PBEsol on r2SCAN geometries gives V-for-Ta substitution in amorphous Ta4N5 (mean of the per-site values) (remark: not checked against measurements; a learned potential made the glass; some hops differ from the host atom's; sites were chosen for an easy hop of the host's atom) a binding energy to a neighbouring Ta vacancy (positive if they attract) of -0.34 eV and an activation energy of the vacancy hop relative to Ta's own (barrier difference less binding) of 0.15 eV. transition-state theory on rev-vdW-DF2//r2SCAN+rVV10 predicts that the reaction MoOCl4 → MoOCl2* + Cl* + Cl* (in which further bonds part too) on bare C54-TiSi2(001) (1.57 nm² cell, gas at 10 Pa) (remark: this method missed its lab check on sticking probabilities; a lower, reacted state exists; an upper limit; no saddle was found; other bonds change too; the slab has a lower form) has a log10 of the reaction probability per collision (250 °C) of 0.0. r²SCAN gives N1 Ta1 (100) [Fm-3m] (15.4 Å slab, cut between atomic planes 2.20 Å apart, with Ta and N outermost on both sides, reconstructed in a cell of 4.40 × 4.40 Å, for the N atom 2.43 Å below the outermost atom) (remark: in r2SCAN the structure is unstable, or nearly so, even before it's strained; may depend on the slab's thickness; r2SCAN probably overstates the clean faces' magnetism) a Bader charge of -1.80 e and a shortest N-Ta distance of 2.08 Å. RPBE//r2SCAN+rVV10 gives the initially bare monoclinic ZrO2 (-111) surface at a HF coverage of 10.5 nm⁻² (periodic surface cell, 1.33 nm² in area) (remark: a rebuilt layer, which a real surface needn't reach) a shift of the vacuum level from the unmodified surface (against the potential deep in the slab) of 0.21 eV. HSE06-D3(BJ)//r2SCAN+rVV10 gives the reaction Si2H6(g) + H* → SiH3* + SiH4(g) (exchange with a surface group; the molecule's Si atom gives one of its own H atoms to the leaving group, and takes the surface's) at a surface Si atom at a step's edge on hydrogen-terminated Si(001)-2×1 surface with SB steps in the non-rebonded configuration (slab model with a 4.73 nm² lateral cell) (remark: not checked against measurements) an adsorption energy before reaction (negative if bound) of -0.43 eV, a reaction energy (from the separated reactants to the separated products) of -0.26 eV, a reaction energy (from the separated reactants to the adsorbed products, before desorption) of -0.55 eV and a desorption energy of the gaseous product of 0.29 eV. optB88-vdW//rev-vdW-DF2 predicts that the reaction Co(tmeda)* → Co(CH3N(CH3)CH2CHN(CH3)CH3)* + H* on Al/Co-terminated CoAl(110) (tmeda: tetramethylethylenediamine) (remark: the same calculation in rev-vdW-DF2 missed its lab check; the barrier may be too low, as DFT didn't follow the whole path) has an activation barrier from the adsorbed reactant of 1.09 eV. optB88-vdW//rev-vdW-DF2 gives the reaction MoH2Cp2* → MoH2(cyclo[CCHCHCHCH])(Cp)* + H* on Mo(110) precovered with 1.7 (Cp) per nm² (slab area 1.75 × 10⁻¹⁴ cm² per cell) (remark: the same calculation in rev-vdW-DF2 missed its lab check on clean surfaces' barriers; the clean surface's value is doubtful) an energy of the transition state less that on the clean surface, both relative to the gas of 0.41 eV. r2SCAN+rVV10//rev-vdW-DF2 gives Al(N(CH3)2)I adsorbed on Al-terminated γ-TiAl(110) (remark: the same calculation in rev-vdW-DF2 missed its lab check; the slab's lower magnetic state isn't used) a formation energy (against Al(s), CH4(g), NH3(g), HI(g) and H2(g)) of -1.43 eV.